DFT results

Task: estimate the optB88-vdW//r2SCAN+rVV10 result for the reaction O-[C3H9Si]* + HfCp(OMe)3 → O-Hf(C5H5)(OMe)2* + [C3H9Si]OMe (HfCp(OMe)3 = (cyclopentadienyl)trimethoxohafnium) at a full inhibitor layer of (dimethylamino)trimethylsilane (bound by SiMe3(NMe2) + H* → SiC3H9* + C2H7N; 2.5 per nm²) on amorphous HfO$_2$ surface bearing 6.7 OH groups per nm² (1.19 nm² cell) (remark: not checked against measurements; one patch of a glass that a learned potential made).
Answer: ΔE$_r$ for forming the adsorbed products from the non-interacting reactants -0.27 eV

Q: What does optB88-vdW//r2SCAN+rVV10 give for the reaction Hf(NMe2)4 → Hf(NMe2)3* + NMe2* (Hf(NMe2)4 = tetrakis(dimethylamido)hafnium) at a full inhibitor layer of aniline (bound by aniline → C6H6N* + ½ H2; 2.7 per nm²), less one molecule per cell, on pristine W(110) (1.48 nm² cell) (remark: not checked against measurements)?
A: The ΔE$_r$ for forming the adsorbed products from the non-interacting reactants is -0.03 eV.

Q: What does rev-vdW-DF2//r2SCAN+rVV10 give for the reaction Hf(NMe2)4 → Hf(NMe2)3* + NMe2* (Hf(NMe2)4 = tetrakis(dimethylamido)hafnium) at a full inhibitor layer of 1,2-ethanedithiol (bound by ethanedithiol → C2H5S2* + ½ H2; 3.2 per nm²), less one molecule per cell, on pristine Ru(0001) (1.57 nm² cell) (remark: not checked against measurements; the inhibitors move aside, over an unknown barrier)?
A: The ΔE$_r$ for forming the adsorbed products from the non-interacting reactants is -0.19 eV.

Q: What does r2SCAN+rVV10 give for the reaction C6H17N2Si* → CH2* + C5H15N2Si* at a full inhibitor layer of bis(dimethylamino)dimethylsilane (bound by SiMe2(NMe2)2 → SiC6H17N2* + ½ H2; 2.0 per nm²) on pristine Mo(110) (1.54 nm² cell) (remark: this method missed its lab check on layers' densities and losses; the products may lie far above their lowest places)?
A: The ΔE$_r$ (products adsorbed on the surface) is -0.36 eV.